First-principles data

[r2SCAN+rVV10] BiInTe3 (P21/m): magnetic moment = 0.0 μB per atom
[r2SCAN+rVV10] VTeF (P42/mmc): magnetic moment = 0.7 μB per atom
[r²SCAN] Zn2BeO3 (P21/c): magnetic moment = 0.0 μB per atom
[r²SCAN] In2MoN2 (P63/mmc): magnetic moment = 0.0 μB per atom
[r2SCAN+rVV10] BiCuInSe4 (P-3m1): magnetic moment = 0.0 μB per atom
[r²SCAN] Ta4Ge (Cmmm): magnetic moment = 0.0 μB per atom
[r2SCAN+rVV10] SiTeO5 (P-3c1): magnetic moment = 0.0 μB per atom
[r²SCAN] HgSiSF6 (P-1): magnetic moment = 0.0 μB per atom